{"compound": "Mn2CoAl3", "space_group": "P4/mmm", "system": "neutral Co-on-Mn antisite, 24-atom cell, from the pure elements", "method": "SevenNet-l3i5 (machine-learned potential)", "formation energy [eV]": -0.3}
{"compound": "Sn3GeSi8", "space_group": "P3m1", "system": "neutral Si vacancy (site 3 of 8), 48-atom cell, from the pure elements", "method": "r2SCAN", "remark": "doubtful", "formation energy [eV]": 1.4}
{"compound": "Ge7Si5", "space_group": "Pm", "system": "neutral Si interstitial (Si_i), 24-atom supercell, Ge-rich conditions", "method": "r2SCAN", "formation energy [eV]": 4.2}
{"compound": "RhIrY2", "space_group": "P4/mmm", "system": "neutral Y antisite on the Ir site (Y_Ir), 32-atom host supercell, chemical potentials taken from the elemental phases", "method": "r2SCAN", "formation energy [eV]": 2.8}